According to scalar-relativistic MP2, a two-atom system of uncharged Ti and Ir in free space (lowest-lying state found, central collision (b = 0), energy in the centre-of-mass frame) (remark: not checked against measurements; lacks spin-orbit coupling, which matters here; far from CCSD(T), as second order isn't enough) has an apsis of the collision at 1 eV of 1.478 Å, an apsis of the collision at 3 eV of 1.450 Å, an apsis of the collision at 10 eV of 1.375 Å and an apsis of the collision at 30 eV of 1.247 Å.